Calculated properties

With DFT (r2SCAN), we obtain for Y3MgAlS7 (space group P63) an Y-projected ⟨ω_ph⟩ of 133 cm⁻¹, a Mg-projected ⟨ω_ph⟩ of 266 cm⁻¹, an Al-projected ⟨ω_ph⟩ of 339 cm⁻¹ and a S-projected ⟨ω_ph⟩ of 242 cm⁻¹.
Calculations on K₂PtF₆ (potassium hexafluoroplatinate(IV)) (space group P-3m1) (calculated at 300 K) with DFT (r2SCAN) yield a cutoff frequency for 50% of the phonon heat transport of 46 cm⁻¹ and a cutoff frequency for 90% of the phonon heat transport of 216 cm⁻¹.